Simulation summary

Calculations on Co on the Si site at the (011) twin boundary in MnP-type NiSi (number of solute atoms per unit GB area = 1.51 nm⁻²) with DFT-PBEsol (remark: the solute's site lies off the boundary plane) yield a magnetic moment of the Co solute of 1.59 μB.
With DFT-PBEsol, we obtain for the Σ7(321)[-111] symmetric tilt GB of CsCl-type RuAl with Co replacing Al (number of solute atoms per unit GB area = 3.0 nm⁻²) a magnetic moment of the Co solute of 1.34 μB.